CF2 adsorbed on the clean anatase TiO2(001) surface, adsorbed as the whole molecule, 0.78 per square nanometre by r²SCAN+rVV10 (remark: the real surface's reconstruction is left out; the surface is metastable, as it has a lower form; at best metastable, as a reacted form is lower in r2SCAN+rVV10; a bond of the surface opens) => shortest bond from adsorbate C to surface Ti 2.20 Å, shortest bond from adsorbate C to surface O 1.35 Å, largest change in C-F bond length on adsorption 0.082 Å